When O_i (q = 0) in NbTi5C6 (niobium titanium carbide) [#164] (48-atom cell, from the pure elements) is calculated with r²SCAN, the formation energy is 2.16 eV.